Calculated properties

Compound	Case	Theory	Remark	O 1s BE shift vs. mean O BE of the defect-free film [eV]
amorphous InGaZnO4 (cooled at 3 K/ps)	O atom (neighbours Ga at 1.84 Å (which has 4 O), Ga at 1.86 Å (4 O), In at 2.19 Å (5 O)), defect-free, quenched sample 2	r2SCAN ΔSCF	not checked against measurements; a learned potential made the glass	0.39